First-principles data

- rhombohedral ZrCrN2 (space group R-3m), P = 6 GPa: PBEsol density of states within about 0.2 eV of the Fermi energy 0.207 states/eV per atom, average electron speed at the Fermi level 6.340 10⁵ m/s, spin polarisation near the Fermi level -90.29 %, highest spin magnetic moment among all atomic sites 2.087 Bohr magnetons
- BeFeNi2 (space group P4/mmm), +2.25% biaxial strain in the (001) plane, other dimensions held: optB88-vdW density of states within about 0.2 eV of the Fermi energy 0.553 states/eV per atom, spin polarisation near the Fermi level -24.79 %, highest spin magnetic moment among all atomic sites 2.740 Bohr magnetons
- tetragonal MoAl2 (space group I4/mmm): r2SCAN density of states within about 0.2 eV of the Fermi energy 0.853 states/eV per atom, average electron speed at the Fermi level 3.258 10⁵ m/s
- orthorhombic ZrWS2 (space group Pmm2), ε_[010] = -1%, uniaxial: RPBE density of states within about 0.2 eV of the Fermi energy 0.531 states/eV per atom, average electron speed at the Fermi level 4.665 10⁵ m/s
- hexagonal ZnSe2 (space group P63/mmc): r2SCAN+D3(BJ) (remark: doubtful) density of states within about 0.2 eV of the Fermi energy 0.721 states/eV per atom
- rutile-type WO2: rSCAN (remark: doubtful: the average over energy may be far from the value at the Fermi level itself, and can even change the other way) density of states within about 0.2 eV of the Fermi energy 0.294 states/eV per atom
- orthorhombic Ta2WMo2 (space group Fmmm), ε_[001] = +0.8%, uniaxial: PBE density of states within about 0.2 eV of the Fermi energy 0.554 states/eV per atom
- rhombohedral CuSnO3 (space group R32): LDA density of states within about 0.2 eV of the Fermi energy 0.541 states/eV per atom, spin polarisation near the Fermi level -83.69 %, highest spin magnetic moment among all atomic sites 0.613 Bohr magnetons
- rhombohedral PdCo3 (space group R-3m), biaxially strained by -2.25% in the (0001) plane: WC density of states within about 0.2 eV of the Fermi energy 1.110 states/eV per atom, average electron speed at the Fermi level 3.046 10⁵ m/s, spin polarisation near the Fermi level -69.41 %, highest spin magnetic moment among all atomic sites 1.786 Bohr magnetons
- tetragonal Ba6ZrSnO2 (space group P4/mmm), under uniaxial strain of +3% in the [001] direction, other dimensions fixed: PBEsol density of states within about 0.2 eV of the Fermi energy 1.219 states/eV per atom
- rhombohedral RuNi (space group R-3m): PBEsol density of states within about 0.2 eV of the Fermi energy 1.265 states/eV per atom, average electron speed at the Fermi level 3.816 10⁵ m/s
- SbVSe4, sheet, +1.6% uniaxial strain in its plane, at right angles to a shortest lattice vector: PBE density of states within about 0.2 eV of the Fermi energy 0.534 states/eV per atom, spin polarisation near the Fermi level 36.13 %, highest spin magnetic moment among all atomic sites 0.858 Bohr magnetons
- tetragonal Pb2HfRuO6 (space group I4/m): revTPSS density of states within about 0.2 eV of the Fermi energy 0.279 states/eV per atom, spin polarisation near the Fermi level -98.29 %, highest spin magnetic moment among all atomic sites 1.386 Bohr magnetons
- diamond-cubic Ge (space group Fd-3m): PBE density of states within about 0.2 eV of the Fermi energy 0.026 states/eV per atom, GH 42.46 GPa, E_Hill 102.7 GPa, second-order elastic constant C11 100.5 GPa, second-order elastic constant C12 38.32 GPa, second-order elastic constant C44 52.32 GPa [measured: shear modulus 54.8 GPa, Young's modulus 138 GPa, C11 129.2 GPa (diamond, single crystal), C12 48.3 GPa (diamond, 300 K), C44 67.1 GPa (diamond structure)]
- cubic LiRuIn2 (space group Fm-3m): MS2 density of states within about 0.2 eV of the Fermi energy 0.494 states/eV per atom, average electron speed at the Fermi level 6.478 10⁵ m/s
- FeMn2CSn (space group P4/mmm): PBEsol density of states within about 0.2 eV of the Fermi energy 0.961 states/eV per atom, spin polarisation near the Fermi level -16.43 %, highest spin magnetic moment among all atomic sites 1.240 Bohr magnetons
- monoclinic RhCoPd2 (space group C2/m): r2SCAN density of states within about 0.2 eV of the Fermi energy 0.945 states/eV per atom, average electron speed at the Fermi level 3.579 10⁵ m/s, spin polarisation near the Fermi level -60.83 %, highest spin magnetic moment among all atomic sites 2.268 Bohr magnetons
- BaSrHgBi2 (space group P3m1): LAK (remark: doubtful) density of states within about 0.2 eV of the Fermi energy 0.108 states/eV per atom
- cubic CrFeCoSi (space group F-43m), P = 5 GPa: PBE density of states within about 0.2 eV of the Fermi energy 0.853 states/eV per atom, average electron speed at the Fermi level 1.687 10⁵ m/s, spin polarisation near the Fermi level 28.81 %, highest spin magnetic moment among all atomic sites 2.276 Bohr magnetons
- trigonal CrFeAs2 (space group P-3m1), biaxially strained by +1.5% in the (0001) plane: WC density of states within about 0.2 eV of the Fermi energy 0.698 states/eV per atom, average electron speed at the Fermi level 3.137 10⁵ m/s, spin polarisation near the Fermi level 50.26 %, highest spin magnetic moment among all atomic sites 2.500 Bohr magnetons
- trigonal Ga2CCl2 (space group P-3m1): rVV10 density of states within about 0.2 eV of the Fermi energy 0.118 states/eV per atom
- tetragonal ZrS (space group P4/nmm), biaxially strained by -2.25% in the (001) plane: revPBE density of states within about 0.2 eV of the Fermi energy 0.728 states/eV per atom, ⟨σ∥⟩ (tension positive) -4.553 GPa
- tetragonal Fe2CoPd2 (space group I4mm): LDA density of states within about 0.2 eV of the Fermi energy 0.819 states/eV per atom, spin polarisation near the Fermi level -37.71 %, highest spin magnetic moment among all atomic sites 2.728 Bohr magnetons
- monoclinic Pt2CoIrSi4 (space group Pm): AM05 density of states within about 0.2 eV of the Fermi energy 0.193 states/eV per atom
- TaN (space group P-62m), +1% biaxial strain in the (0001) plane: r2SCAN (remark: doubtful) density of states within about 0.2 eV of the Fermi energy 0.086 states/eV per atom
- TaW5 (space group Cmmm), at 3 GPa: r2SCAN density of states within about 0.2 eV of the Fermi energy 0.373 states/eV per atom
- RuTi (space group Pm-3m): LDA density of states within about 0.2 eV of the Fermi energy 0.264 states/eV per atom, average electron speed at the Fermi level 7.486 10⁵ m/s, GH 118.1 GPa, E_Hill 305.8 GPa, second-order elastic constant C11 470.1 GPa, second-order elastic constant C12 137.1 GPa
- tetragonal NaO (space group P42/mmc): PBEsol (remark: doubtful: the k-mesh, or the interpolation on it, may be too coarse) density of states within about 0.2 eV of the Fermi energy 0.713 states/eV per atom, average electron speed at the Fermi level 2.295 10⁵ m/s
- trigonal TaSiC2 (space group P3m1), biaxially strained by +0.75% in the (0001) plane: PBE density of states within about 0.2 eV of the Fermi energy 0.207 states/eV per atom, ΔE vs. the undeformed cell 1.654 meV per atom, ⟨σ∥⟩ (tension positive) 2.958 GPa
- rhombohedral PtNi3Al4 (space group R3): WC density of states within about 0.2 eV of the Fermi energy 0.271 states/eV per atom
- rhombohedral NaTiNBr (space group R3m), ε_biax = +3% in the (0001) plane, all other strains zero: optB86b-vdW (remark: doubtful) density of states within about 0.2 eV of the Fermi energy 0.337 states/eV per atom, spin polarisation near the Fermi level 92.91 %
- delta-TiH2: LDA density of states within about 0.2 eV of the Fermi energy 0.578 states/eV per atom, average electron speed at the Fermi level 1.924 10⁵ m/s